{"formula": "VNbO4", "sg": "I4_1/a", "xc": "hybrid DFT (HSE06)", "remark": "doubtful: it includes the strain energy of another functional's geometry", "formation energy [eV/atom]": -2.69}
{"formula": "La2Co2Pb3GeSi2", "sg": "C2", "xc": "hybrid DFT (HSE06)", "formation energy [eV/atom]": -0.26}
{"formula": "ordered Hf0.625Zr0.375N", "sg": "P2/m", "xc": "SevenNet-l3i5 (machine-learned potential)", "formation energy [eV/atom]": -1.77}
{"formula": "Pt5PdTe6S6", "sg": "Cm", "xc": "DFT-LDA", "remark": "doubtful: it includes the strain energy of another functional's geometry", "formation energy [eV/atom]": -0.35}
{"formula": "LaYCd6", "sg": "P4/mmm", "xc": "SevenNet-0 (machine-learned potential)", "formation energy [eV/atom]": -0.31}
{"formula": "Y4Ni2Si3Ge", "sg": "Cm", "xc": "PET-OMat-S (machine-learned potential)", "formation energy [eV/atom]": -0.83}
{"formula": "TiSe2O6", "sg": "P21/c", "xc": "DFT (PBEsol)", "formation energy [eV/atom]": -1.61}
{"formula": "Pt8CoAuZn6", "sg": "Cmmm", "xc": "SevenNet-l3i5 (machine-learned potential)", "formation energy [eV/atom]": -0.42}